Computed values

[rVV10] orthorhombic PbSnCl6 (Pmma) (remark: doubtful): D(E) averaged from about 0.4 eV below to about 0.4 eV above EF = 0.603 states/eV per atom
[DFT-PBEsol] hexagonal ErP2 (P6/mmm): formation energy = -0.82 eV/atom
[DFT-PBE] Sn2CGe (P3m1): lowest Γ-point phonon frequency excluding acoustic modes (imaginary reported as negative) = 46.42 cm⁻¹
[DFT-PBEsol] orthorhombic Hf2ZrTiN4 (Cmmm), +3.6% shear strain between [001] and [010]: average distance from each atom to its closest neighbor = 2.197 angstrom, shortest center-to-vertex distance in the Hf coordination polyhedron = 2.221 angstrom, maximum first-shell Hf–neighbour separation r_max = 2.227 angstrom